[r²SCAN] MnAuSn2 in P-3m1 (remark: metallic, and in good metals electrons carry most of the heat): bulk modulus divided by modulus of rigidity = 2.23, P-wave velocity VP = 3.51 km/s, transverse sound velocity = 1.86 km/s, Debye sound velocity vD = 2.08 km/s, Debye temperature (ΘD) = 221 K, theoretical minimum κL = 0.51 W/(m·K)
[r²SCAN+rVV10] RbCaScCl6 in P-31c: bulk modulus divided by modulus of rigidity = 2.55, P-wave velocity VP = 3.31 km/s, transverse sound velocity = 1.68 km/s, Debye sound velocity vD = 1.89 km/s, Debye temperature (ΘD) = 179 K, theoretical minimum κL = 0.38 W/(m·K)
[r²SCAN] CsCd(NO2)3 in R3: bulk modulus divided by modulus of rigidity = 2.43, P-wave velocity VP = 3.71 km/s, transverse sound velocity = 1.91 km/s, Debye sound velocity vD = 2.14 km/s, Debye temperature (ΘD) = 260 K, theoretical minimum κL = 0.70 W/(m·K)
[r²SCAN] CaCu2Au4 in I4/mmm (remark: metallic, and in good metals electrons carry most of the heat): bulk modulus divided by modulus of rigidity = 4.90, P-wave velocity VP = 3.35 km/s, transverse sound velocity = 1.34 km/s, Debye sound velocity vD = 1.52 km/s, Debye temperature (ΘD) = 174 K, theoretical minimum κL = 0.50 W/(m·K)
[r²SCAN] RhCuGa2 in I-4m2 (remark: metallic, and in good metals electrons carry most of the heat): bulk modulus divided by modulus of rigidity = 2.97, P-wave velocity VP = 5.03 km/s, transverse sound velocity = 2.43 km/s, Debye sound velocity vD = 2.73 km/s, Debye temperature (ΘD) = 341 K, theoretical minimum κL = 0.97 W/(m·K)
[r²SCAN] CaPd4Zn2Al in R-3m (remark: metallic, and in good metals electrons carry most of the heat): bulk modulus divided by modulus of rigidity = 3.35, P-wave velocity VP = 3.76 km/s, transverse sound velocity = 1.74 km/s, Debye sound velocity vD = 1.96 km/s, Debye temperature (ΘD) = 229 K, theoretical minimum κL = 0.62 W/(m·K)
[r²SCAN] V4P3 in Cmcm (remark: metallic, and in good metals electrons carry most of the heat): bulk modulus divided by modulus of rigidity = 1.49, P-wave velocity VP = 7.62 km/s, transverse sound velocity = 4.53 km/s, Debye sound velocity vD = 5.02 km/s, Debye temperature (ΘD) = 632 K, theoretical minimum κL = 1.7 W/(m·K)
[r²SCAN] Mo2Co3Ir3 in Pm (remark: metallic, and in good metals electrons carry most of the heat): bulk modulus divided by modulus of rigidity = 1.95, P-wave velocity VP = 5.62 km/s, transverse sound velocity = 3.10 km/s, Debye sound velocity vD = 3.46 km/s, Debye temperature (ΘD) = 436 K, theoretical minimum κL = 1.2 W/(m·K)